Computed values

crystal & space group & case & theory & remark & result \\
\hline
ordered Sn$_{0.5}$Ge$_{2.5}$C & Cm & - & r²SCAN & - & unit-cell parameter a 12.04 angstrom; unit-cell edge length b 3.708 angstrom; lattice parameter c 6.504 angstrom \\
MoRh2 & Pnma & (100) surface, 4.7 Å film & BEEF-vdW & - & electron work function 4.9 eV \\
Ba2ZnAl7 & P-4m2 & - & HSE06 & - & average DOS within approximately ±0.4 eV of the Fermi level 0.246 states/eV per atom \\
CoC$_4$N$_2$H$_4$Cl$_2$ & Cmmm & 2D slab, 3L & r²SCAN & doubtful: the cells may be in different spin or electronic states, so their differences needn't come from the stated change & E$_{vac}$ − E$_{CBM}$ 4.2 eV \\
Ag$_3$Pt & C2/m & (010) face, 5.7 Å thick layer & r2SCAN+SOC & - & average DOS within approximately ±0.2 eV of the Fermi level 0.275 states/eV per atom \\
TaZrSe$_4$ & P$\bar{3}$m1 & - & r2SCAN+D3(BJ) & - & average DOS within approximately ±0.4 eV of the Fermi level 0.352 states/eV per atom \\
AlZn$_2$PdPt$_2$Ti$_3$ & Amm2 & neutral antisite platinum on the zinc sublattice (PtZn), relative to the pure elements, supercell of 27 atoms & r²SCAN & - & formation energy -0.8 eV \\
Sn$_2$NiCu$_2$Au & C2/m & (100) face, 13.0 Å thick layer & HSE06 & doubtful: it includes the strain energy of another functional's geometry & surface energy per unit area 0.9 J m⁻² \\
MgPtTe & F-43m & neutral Mg vacancy, 24-atom cell, from the pure elements & LDA & doubtful: it includes the strain energy of another functional's geometry & formation energy 1.8 eV \\
Li2MnTeO6 & R3 & - & r2SCAN+rVV10 & - & maximum site-projected spin moment 2.603 μB \\
LaYAgZn & P4mm & (110) surface, 7.7 Å film & HISS+SOC & doubtful & average DOS within approximately ±0.2 eV of the Fermi level 0.699 states/eV per atom \\
Zr$_2$La$_2$O$_5$Te$_2$ & I4/mmm & (101) face, 12.2 Å thick layer & r2SCAN+D3(BJ)-ATM & - & surface energy per unit area 0.9 J m⁻² \\